Calculated properties

[rev-vdW-DF2] CH3CH(CH2)CH3 overlayer on RuAl(110) with both Al and Ru exposed, slab area 1.01 × 10⁻¹⁴ cm² per cell: work function at an adsorbate density of 1.0 nm⁻² = 4.13 eV, average QTAIM (Bader) charge per adsorbate at 1.0 nm⁻² = -0.37 e, work function at an adsorbate density of 2.0 nm⁻² = 3.57 eV, average QTAIM (Bader) charge per adsorbate at 2.0 nm⁻² = -0.43 e, work function at an adsorbate density of 3.0 nm⁻² = 3.23 eV, average QTAIM (Bader) charge per adsorbate at 3.0 nm⁻² = -0.44 e
[r²SCAN] cubic OsAl in Pm-3m, No. 221, free-standing (100) nanofilm (thickness 1.05 nm), 7-atomic-layer slab with two Al-terminated surfaces (remark: this method missed its lab check on elements' work functions): electron work function = 3.06 eV
[r²SCAN] orthorhombic ZrSi2 in Cmcm, No. 63, isolated [001] wire in vacuum, 0.93 nm in diameter,, Zr5Si10 per period, 15 atoms in total (remark: this method missed its lab check on elements' work functions; partly reconstructed from the ideal cut; magnetic here, unlike the bulk, perhaps spuriously): electron work function = 4.05 eV